Simulation summary

At the r2SCAN+rVV10 level, an O atom (bonded to 3 Mo of the surface) of reacted MeSO3H (split into CH3OS (on Mo), O (on Mo) and OH (on Mo)) on bare Mo(110) surface (adsorbed at an areal density of 0.89/nm²) (remark: other products may be lower) shows a shortest O–Mo_surf bond distance of 2.00 Å, an O-Mo bond length to surface (max) of 2.13 Å and a perpendicular height above the outermost heavy atom of the adsorbate-free substrate of 1.2 Å.